Simulation summary

| Crystal | Space group | Theory | Result | experiment |
|---|---|---|---|---|
| Ga2Te5 | C2/m | r2SCAN+rVV10 | bulk modulus 21 GPa | - |
| Sc4Ag3Ga | R-3m, no. 166 | r2SCAN | reflectance (450 nm) 43 %; reflectance (550 nm) 41 %; reflectance (633 nm) 44 %; reflectance (650 nm) 44 % | - |
| MgGa3 | Pmm2, no. 25 | r2SCAN | states at the Fermi level 0.38 per eV per atom | - |
| PdAu5Sn8 | I-4, no. 82 | r2SCAN | states at the Fermi level 0.38 per eV per atom | - |
| K3NaHf2S6 | C2/m, no. 12 | r2SCAN shifted to the HSE06 gap | refractive index at 589 nm (perpendicular to the ab plane) 2.29; refractive index at 589 nm (along b) 2.43; refractive index at 589 nm (along a) 2.44 | - |
| plumbous oxide | Pmn21, no. 31 | r2SCAN+rVV10 shifted to the HSE06 gap | refractive index at 589 nm (along a) 2.82; refractive index at 589 nm (along b) 2.61; refractive index at 589 nm (along c) 2.77 | PbO (litharge, P4/nmm): refractive index 2.665 (at 671 nm, in the basal plane, lithium line); PbO (litharge, tetragonal): refractive index 2.535 (at 671 nm, along c, lithium light) |
| Mg8NiPt2 | C2/m | r2SCAN | colour CIELAB (L*) 88; colour CIELAB (a*) -1; colour CIELAB (b*) 2; colour CIELAB (C*) 2 | - |
| TaNbIn | I4mm | r2SCAN | mean interband ε2 from 800 to 2500 nm 27 | - |